Compound	Symmetry	observed	Functional	Formation energy [eV/atom]
InGa₁₂AlN₁₄ (indium gallium aluminum nitride)	Pmm2	-	r2SCAN	-0.66
Mg₃Al₁₃O₂ (magnesium aluminum oxide)	P3̄m1	-	r2SCAN	-0.60
Rb2PtF6	P-3m1	-	r2SCAN0	-2.46
Tl₂PbS₂ (thallium lead sulfide)	R3̄m	-	r2SCAN+rVV10	-0.52
AcMg₂Si₂ (actinium magnesium silicide)	P4/mmm	-	r2SCAN	-0.48
ThBiSb	Pnma	-	r2SCAN+rVV10	-0.81
Al6 Ba3 O16 Si2	C2	-	r2SCAN	-3.27
Ta₃Al intermetallic	Pm3̄n	Ta3Al (phase not stated): formation enthalpy = -37.2 kJ/mol (298 K, Knudsen effusion mass spectrometry)	r2SCAN	-0.15
SO2Cl2	Fdd2	-	HSE06+D3	-0.81
C₁₆H₂₀B₂N₂	P2₁/c	-	r2SCAN+D4	0.00
Ge1 Sn1 Te2	Cm	-	r2SCANh	-0.13
CaCdHf₂O₆ (calcium cadmium hafnium oxide)	R3	-	r2SCAN	-3.19
Sr₂BiSnO₆ (strontium bismuth tin oxide)	P2₁/c	-	r2SCAN	-2.20
B2 Be1 C4	Cm	-	HSE06	0.01
HgFe₂O₄ (mercury iron oxide)	Fd3̄m	-	r2SCAN+U	-1.29
La₂Cu₃Si₅ (lanthanum copper silicide)	P4mm	-	PBEsol	-0.55